mBEEF run on HfCu4Al (F-43m), Ni substituting for Cu, 1 in 16 (remark: doubtful: it includes the strain energy of another functional's geometry) finished: substitutional energy = -0.7 eV